1. Zr₂TiNi₄Sb₄ (I4̄2m, No. 121), Sb-site Bi (site 1 of 2), 1-in-12 replacement: HSE06 hybrid DFT theoretical largest eigenvalue gap in the neighborhood of the Fermi level 0.669 eV, theoretical gap between the highest occupied and lowest unoccupied levels 0.669 eV
2. Mg₂TiO₄ (Pbam, No. 55), neutral Mg-on-Ti antisite, 28-site supercell: HSE12s theoretical largest eigenvalue gap in the neighborhood of the Fermi level 3.257 eV, theoretical gap between the highest occupied and lowest unoccupied levels 0.336 eV, cell spin magnetic moment 2 Bohr magnetons, largest local magnetic moment (spin contribution) 0.560 Bohr magnetons
3. Y₃Sc₂In₃N₈ (C2/m, No. 12), neutral Y vacancy (site 1 of 2), 32-site supercell: HSE06 hybrid DFT (remark: doubtful: the moment doesn't fit the electron count, so bands are partly filled on this k-mesh) theoretical largest eigenvalue gap in the neighborhood of the Fermi level 1.643 eV, theoretical gap between the highest occupied and lowest unoccupied levels 0.000 eV, cell spin magnetic moment 2.5 Bohr magnetons, largest local magnetic moment (spin contribution) 0.554 Bohr magnetons
4. Cd₄GeSe₆ (Cc, No. 9), Cd-site In (site 2 of 4), 1-in-16 replacement: r2SCAN-L theoretical largest eigenvalue gap in the neighborhood of the Fermi level 0.846 eV, theoretical gap between the highest occupied and lowest unoccupied levels 0.000 eV; vs observed: undoped Cd4GeSe6 (Cc): band gap = 1.77 eV (single crystal, direct, photocurrent quantum yield spectra)
5. Al4PAs2Sb (Amm2): r2SCANh theoretical largest eigenvalue gap in the neighborhood of the Fermi level 1.484 eV, theoretical gap between the highest occupied and lowest unoccupied levels 1.484 eV
6. ordered In₀.₂₅Al₀.₇₅As₀.₂₅Sb₀.₇₅ (P1, No. 1), As-site P, 1-in-4 replacement: MS-PBEl theoretical largest eigenvalue gap in the neighborhood of the Fermi level 0.654 eV, theoretical gap between the highest occupied and lowest unoccupied levels 0.654 eV
7. SrZrAs₂O₈ (C2/m, No. 12), As-site Ge, 1-in-6 replacement: r2SCAN meta-GGA theoretical largest eigenvalue gap in the neighborhood of the Fermi level 3.460 eV, theoretical gap between the highest occupied and lowest unoccupied levels 0.990 eV
8. ordered In₀.₁₂₅Al₀.₈₇₅P₀.₂₅As₀.₇₅ (R3m, No. 160), P-site Si (next to 3 Al and 1 In), 1-in-6 replacement: DFT-LDA theoretical largest eigenvalue gap in the neighborhood of the Fermi level 1.241 eV, theoretical gap between the highest occupied and lowest unoccupied levels 0.000 eV